Calculated properties

PBEsol ΔSCF on r²SCAN+rVV10 geometries run on clean amorphous InGaZnO₄, Si atom (in SiH3; bonded to 3 H, and to O of the surface; one of 2 alike) of reacted Si2H6 (split into H3OSi (with O from the slab, with no bond to the surface) and SiH3 (on O)), adsorbed at an areal density of 0.86/nm² (remark: not checked against measurements; one small patch, and a learned potential made the glass; other products may be lower) finished: BE(Si 2p3/2) − BE(Si 2p3/2, Si bonded to 3 H and Si in Si₂H₆ gas) = 0.26 eV